DFT results

* gaseous Et2S2⁺, doublet, cation of: diethyl disulfide: ωB97X-D3(BJ) ZPE 3.707 eV
* gas-phase reaction GaCl(OiPr)2 → Ga(OiPr)2 + Cl: ωB97M-V//PBE0-D3(BJ) (remark: not checked against measurements) ΔH<sub>diss</sub>(298 K) of the bond 423.4 kJ/mol, Gibbs free energy of reaction at 298 K and 1 bar 385 kJ/mol, Gibbs free energy of reaction at 500 K and 1 bar 358 kJ/mol, Gibbs free energy of reaction at 700 K and 1 bar 331 kJ/mol
* gaseous CaMe2, name: dimethylcalcium: ωB97M-V//ωB97X-D3(BJ) C 2p contribution to the orbital from which the electron is removed in vertical ionisation 86 %, C 2s contribution to the orbital from which the electron is removed in vertical ionisation 8 %, residual weight of the vertically ionized orbital after projecting out the occupied free-atom shells 4 %, root-mean-square orbital radius r<sub>rms</sub> of the electron removed by vertical ionization 2.3 Å
* wurtzite GaN [P63mc], Sb on Ga's site, neutral, 1e20 defects/cm³, averaged over directions: r2SCAN + T-matrix and Boltzmann transport (remark: this method missed its lab check) phonon thermal conductivity at 300 K with the defect's mass mismatch but unchanged force constants 163 W/m·K, κ<sub>L</sub> (300 K, defect IFC perturbation only) 103 W/m·K